DFT results

ωB97X-D3(BJ) run on the gas-phase protolysis Ga(CH3O)F2 + CH3OH → Ga(CH3O)2F + HF finished: first reactant's reacting Ga–F bond length = 1.73 Å, Ga–F Mayer bond order in the first reactant (reacting bond) = 1.04, Ga Hirshfeld charge (first reactant) = 0.77 e, length of the reacting H–O bond in the second reactant = 0.96 Å, MBO of the reacting H–O bond in reactant 2 = 0.98
ωB97X-D3(BJ) run on homogeneous gas reaction in which Ga(C2H5)F2 and Zn(C2H5)2 swap ligands to yield Ga(C2H5)2F and Zn(C2H5)F finished: first reactant's reacting Ga–F bond length = 1.75 Å, Ga–F Mayer bond order in the first reactant (reacting bond) = 0.99, Ga Hirshfeld charge (first reactant) = 0.67 e, length of the reacting Zn–C bond in the second reactant = 1.96 Å, MBO of the reacting Zn–C bond in reactant 2 = 0.97, Hirshfeld charge of the zinc atom in the second reactant = 0.48 e
ωB97X-D3(BJ) run on homogeneous gas reaction in which GaF3 and BBr3 swap ligands to yield GaBrF2 and BBr2F finished: first reactant's reacting Ga–F bond length = 1.73 Å, Ga–F Mayer bond order in the first reactant (reacting bond) = 1.06, Ga Hirshfeld charge (first reactant) = 0.83 e, length of the reacting B–Br bond in the second reactant = 1.89 Å, MBO of the reacting B–Br bond in reactant 2 = 1.38, Hirshfeld charge of the boron atom in the second reactant = 0.09 e